Computed values

Hf3Os2AuIn in Cmmm was studied in revTPSS, where its net spin moment equals 0.00 μB per atom.
indium tellurate in P321 was studied in r²SCAN+rVV10, where its net spin moment equals 0.00 μB per atom.
Within r²SCAN, BaRh4Al4 in P4/mmm is found to have a net spin moment of 0.00 μB per atom.
La3AgSb2Te2 in Cc was studied in r²SCAN+rVV10, where its net spin moment equals 0.00 μB per atom.
Within r²SCAN+U, CuNbO3 in R3c is found to have a net spin moment of 0.00 μB per atom.
Within r²SCAN, FeGe16Si6O44(PO4) in C2 (remark: the magnetic order is undecided) is found to have a net spin moment of 0.07 μB per atom.
Li2NbNi9Zn4Sb2 in I4/mmm was studied in r²SCAN, where its net spin moment equals 0.00 μB per atom.
Within r²SCAN, Li2Pd2Zn in I4/mmm is found to have a net spin moment of 0.00 μB per atom.
Within HSEsol, Ga15TcON15 in Cm is found to have a net spin moment of 0.00 μB per atom.
SrCa2P2 in P-3m1 was studied in LAK, where its net spin moment equals 0.00 μB per atom.
scandium orthoborate in Cmcm was studied in r²SCAN, where its net spin moment equals 0.00 μB per atom.
Within r²SCAN, Li2Mg3Al2Te2Se5 in P-3m1 is found to have a net spin moment of 0.00 μB per atom.